When SiGe [P3m1] is calculated with GFN1-xTB (tight binding), the lowest ω_opt(Γ) (< 0 if imaginary) is 48.60 cm^-1.

When wurtzite zinc monoxide ([1-100]–[11-20] shear strain: +4.5%) is calculated with Tersoff (force field), the lowest ω_opt(Γ) (< 0 if imaginary) is 121.0 cm^-1.

When TiNiIn [P63/mmc] is calculated with PBEsol, the c33 is 190.7 GPa, the c44 is 36.34 GPa, the Drude plasma energy ħω_p averaged over directions is 4.521 eV, the Drude ħω_p (ab-plane component) is 2.731 eV, the bare c-axis plasma frequency ω_p,c is 6.812 eV and the directionally averaged resistivity–mean free path product is 9.830 10⁻¹⁶ Ω m².

We ran LDA on tetragonal MgSeTe4Zn4 [I-4, #82] (remark: doubtful: it includes the strain energy of another functional's geometry) and found that its formation energy referenced to the I-4 phases of MgZn4Se5 and MgZn4Te5 is 17.35 meV per atom.

When tetragonal C2SiTa2W [I4mm, #107] is calculated with rev-vdW-DF2, the calculated bandgap energy is 0.0 eV.

When monoclinic CPTa4 [C2/m, #12] is calculated with HISS, the calculated bandgap energy is 0.0 eV.

When cubic MgSc2Zn [Fm-3m, #225] is calculated with PBEsol, the formation energy per atom is -0.2 eV atom⁻¹.

When tetragonal AgIn2PS2 [I-4m2, #119] (lattice fixed to that of AgIn2AsS2) is calculated with GW (G₀W₀@r²SCAN), the calculated minimum direct energy gap is 0.920 eV.